Calculated properties

Fe5 Ni3 (space group Cmmm); DFT (r2SCAN); magnetization M 2.1 μB/atom; vs lab value: Fe0.625Ni0.375 (alloy): saturation moment per atom = 1.914 μB (2 K, mean moment, mainly fcc)